* ReW2MoO12 (P4mm): PBEsol (remark: doubtful: the cell and its end members may not have kept one structure) energy of mixing from W3MoO12 and Re3MoO12 in the P4mm structure 10.64 meV/atom